Within r2SCAN+rVV10, Ba₄AuGa (space group #123) is found to have a colour CIELAB (L*) of 76, a colour CIELAB (a*) of -3, a colour CIELAB (b*) of 9 and a colour CIELAB (C*) of 9.
Ho₆FeSb₂ (space group #189) was studied in r2SCAN+rVV10, where its colour CIELAB (L*) equals 70, its colour CIELAB (a*) equals 2, its colour CIELAB (b*) equals 4 and its colour CIELAB (C*) equals 5.
ScZn₃ (space group #63) was studied in DFT-r2SCAN, where its colour CIELAB (L*) equals 81, its colour CIELAB (a*) equals -1, its colour CIELAB (b*) equals 4 and its colour CIELAB (C*) equals 4.
ThCr2Si2-type TlCo₂S₂ (space group #139) was studied in DFT-r2SCAN, where its colour CIELAB (L*) equals 70, its colour CIELAB (a*) equals -5, its colour CIELAB (b*) equals 13 and its colour CIELAB (C*) equals 14.
Mg3Pd2Al7 (space group R-3m) was studied in DFT-r2SCAN, where its colour CIELAB (L*) equals 88, its colour CIELAB (a*) equals 0.00, its colour CIELAB (b*) equals -1 and its colour CIELAB (C*) equals 1.
Within DFT-r2SCAN, ZrTa2Ga4 (space group I4/mmm) is found to have a colour CIELAB (L*) of 75, a colour CIELAB (a*) of 5, a colour CIELAB (b*) of -3 and a colour CIELAB (C*) of 6.
Ca₂LaPd₂ (space group #11) was studied in DFT-r2SCAN, where its colour CIELAB (L*) equals 75, its colour CIELAB (a*) equals 0.00, its colour CIELAB (b*) equals 10 and its colour CIELAB (C*) equals 10.
Within DFT-r2SCAN, CaRhSi₂ (space group #63) is found to have a colour CIELAB (L*) of 72, a colour CIELAB (a*) of 6, a colour CIELAB (b*) of 5 and a colour CIELAB (C*) of 8.
Mg2RhGeSi (space group C2/m) was studied in DFT-r2SCAN, where its colour CIELAB (L*) equals 73, its colour CIELAB (a*) equals 5, its colour CIELAB (b*) equals -3 and its colour CIELAB (C*) equals 6.
Within DFT-r2SCAN, SrAg₂InAl (space group #44) is found to have a colour CIELAB (L*) of 86, a colour CIELAB (a*) of -3, a colour CIELAB (b*) of 4 and a colour CIELAB (C*) of 4.
Within DFT-r2SCAN, V₃Rh (space group #71) is found to have a colour CIELAB (L*) of 83, a colour CIELAB (a*) of 2, a colour CIELAB (b*) of 5 and a colour CIELAB (C*) of 5.
ZnAl₄ (space group #166) was studied in DFT-r2SCAN, where its colour CIELAB (L*) equals 95, its colour CIELAB (a*) equals -1, its colour CIELAB (b*) equals -1 and its colour CIELAB (C*) equals 1.
Sr₄Rh (space group #64) was studied in r2SCAN+rVV10, where its colour CIELAB (L*) equals 77, its colour CIELAB (a*) equals 1, its colour CIELAB (b*) equals 5 and its colour CIELAB (C*) equals 5.
Within DFT-r2SCAN, CaNi2Zn5 (space group Immm) is found to have a colour CIELAB (L*) of 83, a colour CIELAB (a*) of 6, a colour CIELAB (b*) of 1 and a colour CIELAB (C*) of 6.
Within DFT-r2SCAN, MoPd₄Au (space group #47) is found to have a colour CIELAB (L*) of 86, a colour CIELAB (a*) of 0.00, a colour CIELAB (b*) of -1 and a colour CIELAB (C*) of 1.
Within DFT-r2SCAN, Zr₂Pd₄ZnAl (space group #164) is found to have a colour CIELAB (L*) of 71, a colour CIELAB (a*) of -6, a colour CIELAB (b*) of -6 and a colour CIELAB (C*) of 9.
ScIr₄Al₃ (space group #123) was studied in DFT-r2SCAN, where its colour CIELAB (L*) equals 73, its colour CIELAB (a*) equals -4, its colour CIELAB (b*) equals -3 and its colour CIELAB (C*) equals 5.
Mn2CuSb3 (space group P-4m2) was studied in DFT-r2SCAN, where its colour CIELAB (L*) equals 79, its colour CIELAB (a*) equals 6, its colour CIELAB (b*) equals -3 and its colour CIELAB (C*) equals 7.
Within DFT-r2SCAN, Th2CP (space group R-3m) is found to have a colour CIELAB (L*) of 63, a colour CIELAB (a*) of 3, a colour CIELAB (b*) of -2 and a colour CIELAB (C*) of 4.
NbFe₄Al₃ (space group #123) was studied in DFT-r2SCAN, where its colour CIELAB (L*) equals 76, its colour CIELAB (a*) equals -3, its colour CIELAB (b*) equals 0.00 and its colour CIELAB (C*) equals 3.
KAgZrTeSe₂ (space group #11) was studied in r2SCAN+rVV10, where its colour CIELAB (L*) equals 65, its colour CIELAB (a*) equals -1, its colour CIELAB (b*) equals 1 and its colour CIELAB (C*) equals 1.
Within DFT-r2SCAN, RhIr₂Zn₃Ga₃ (space group #189) is found to have a colour CIELAB (L*) of 76, a colour CIELAB (a*) of 3, a colour CIELAB (b*) of 0.00 and a colour CIELAB (C*) of 3.
Within DFT-r2SCAN, Pt₂InSe₃ (space group #164) is found to have a colour CIELAB (L*) of 73, a colour CIELAB (a*) of 1, a colour CIELAB (b*) of -1 and a colour CIELAB (C*) of 1.
SrAu6Al3 (space group P1) was studied in DFT-r2SCAN, where its colour CIELAB (L*) equals 84, its colour CIELAB (a*) equals 0.00, its colour CIELAB (b*) equals 3 and its colour CIELAB (C*) equals 3.